{"compound": "InGaZnO4 quenched into the amorphous state at 270 K ps⁻¹", "system": "Zn atom (bonded to 5 O; 3.88 Å from the defect) at an O vacancy (charge 0; the missing O was bonded to 1 In, 1 Ga and 2 Zn; nearest metals Ga at 1.5 Å, Zn at 1.8 Å, In at 2.3 Å, Zn at 2.6 Å and Ga at 3.4 Å)", "method": "DFT (r2SCAN)", "remark": "not checked against measurements; a learned potential made the glass; the structure isn't a minimum in HSE06; includes a lasting rearrangement of the glass; with the core hole its sign may differ", "initial-state Zn 1s binding-energy shift (relative to its element's mean in the defect-free film) [eV]": -0.25, "initial-state Zn 1s binding-energy shift (relative to the same atom without the defect) [eV]": 0.08}